PBEsol ΔSCF on r2SCAN+rVV10 geometries run on surface-hydroxylated m-HfO2(-111) (2.3 OH_t and 2.3 OH_br per nm²), F atom (bonded to C; one of 5 alike) of intact adsorbed hexafluoroacetylacetone (enol), adsorbed at an areal density of 0.76/nm² (remark: not checked against measurements; at best metastable, as a reacted form is lower; a bond of the surface opens) finished: core-level F 1s binding-energy shift relative to F bonded to C in gaseous Hhfac, a mean over 5 such atoms = -0.99 eV
RPBE ΔSCF on r2SCAN+rVV10 geometries run on clean Rh(111), F atom (in F5W; bonded to W; F-W 1.85 Å; one of 2 alike) of the adsorbed product of the step WF6 → WF5* + F*, adsorbed at an areal density of 1.01/nm² (remark: not checked against measurements; the product may have lower forms) finished: F 1s binding energy shift relative to F bonded to W in gas-phase WF6 (work function of the adsorbate-free surface added) = -3.76 eV
PBEsol ΔSCF on r2SCAN+rVV10 geometries run on hydroxylated monoclinic ZrO2(-111), with 4.5 bridging OH per nm², F atom (in CF; bonded to C) of reacted CF2 (split into CHFO (with OH from the slab, on Zr) and F (on Zr)), coverage 0.75 per nm² (remark: not checked against measurements; other products may be lower; less sure, as electrons probably drifted into a level that the hole pulls down) finished: F 1s binding energy shift relative to F bonded to C in gas-phase CF2 = -2.18 eV
PBEsol ΔSCF on r2SCAN+rVV10 geometries run on Ru(0001), with a full layer of H in fcc hollows, F atom (in C4HF6; bonded to C; F-C 1.31 Å; one of 2 alike) of reacted hexafluorobutadiene (turned into C4HF6 (with H from the slab, on Ru)), coverage 0.99 per nm² (remark: not checked against measurements; other products may be lower) finished: E_B(F 1s) plus adsorbate-free surface work function, minus E_B of F bonded to C in gaseous C4F6 (F–C 1.31 Å) = -2.13 eV
PBEsol ΔSCF on r2SCAN+rVV10 geometries run on bare TiN (100) substrate, F atom (bonded to Ti of the surface) of the adsorbed product of the step WF6 → WF5* + F*, adsorbed at an areal density of 0.86/nm² (remark: not checked against measurements; the program warned about the relaxation's electronic state; the product may have lower forms) finished: F 1s binding energy shift relative to F bonded to W in gas-phase WF6 (work function of the adsorbate-free surface added) = -6.54 eV
PBEsol ΔSCF on r2SCAN+rVV10 geometries run on pristine (10-10)-oriented slab of wurtzite-phase ZnO, F atom (in F5Mo; bonded to Mo, and to Zn of the surface; F-Mo 2.09 Å, F-surface Zn 1.94 Å) of reacted MoF6 (split into F5MoO (with O from the slab, on Zn) and F (on Zn)), adsorbed at an areal density of 0.75/nm² (remark: not checked against measurements; other products may be lower) finished: F 1s binding energy shift relative to F bonded to Mo in gas-phase MoF6 = -3.44 eV
RPBE ΔSCF on r2SCAN+rVV10 geometries run on bare cubic TaN(100), distorted, F atom (bonded to C; one of 6 alike) of intact adsorbed hexafluoroacetylacetone (enol), coverage 0.65 per nm² (remark: not checked against measurements; the thin slab distorts; the surface is metastable, as it has a lower form; the slab is probably too thin, so it may be 0.4 eV off) finished: core-level F 1s binding-energy shift (relative to F bonded to C in gaseous Hhfac, a mean over 6 such atoms, after adding the adsorbate-free surface's work function) = -2.82 eV
r2SCAN ΔSCF on r2SCAN+rVV10 geometries run on AlN(0001) with 75% F coverage relative to the top-layer Al sites, F atom (bonded to W; F-W 1.80 Å; one of 3 alike) of intact adsorbed WF6, adsorbed at an areal density of 1.00/nm² (remark: not checked against measurements; the slab has an unscreened polarization field; a bond of the surface opens; less sure, as electrons probably drifted into a level that the hole pulls down) finished: F 1s binding energy shift relative to F bonded to W in gas-phase WF6 = -0.10 eV, core-hole screening part of the F 1s CLS relative to F bonded to W in an isolated WF6 molecule = -1.36 eV